Pt2CuGa in P4/mmm
functional: r²SCAN
energy of formation: -0.46 eV/atom

orthorhombic GaRhO3 in Pna21
functional: HSE
calculated least direct gap: 3.24 eV

trigonal Tl3In3TeS2 in P31m
functional: r²SCAN
energy of formation: -0.40 eV/atom

HgAl2Te4 in I-4
functional: r²SCAN+rVV10
remark: without LO-TO splitting
top optical phonon: 332 cm-1

Sr2GaSi3 in P3m1
functional: GGA-PBEsol
energy of formation: -0.45 eV/atom

cubic LiCa4B3N6 in Im-3m
functional: r²SCAN
calculated band gap: 2.73 eV

tetragonal lanthanum nickel borocarbide in I4/mmm
functional: GGA-PBEsol
calculated band gap: 0.00 eV

rhombohedral TiVC in R3m
functional: r²SCAN
width of the hyperbolic range of photon energy: 0.00 eV
chroma C*: 9
lightness L*: 79
redness a*: -4
yellowness b*: 8
least plasma energy over polarisations: 1.83 eV